Simulation summary

[r²SCAN+rVV10] amorphous As2Se3, reaction As-Se + HF → As-F + H-Se of one molecule with one As-Se bond, at one 2.4 Å bond picked as typical, with the attacked As bonded to 3 Se, and the leaving Se to 2 As at an angle of 106° to the bond, with the molecule beside it, before it reacts (remark: a learned potential made the glass): As–Se distance for the scissile bond (attacked to departing atom) = 2.44 Å, As···F separation of the attacked centre and the guest molecule's F = 3.13 Å, distance between the F of the molecule and the transferred H = 0.96 Å, separation between the departing selenium and the hydrogen being transferred = 2.19 Å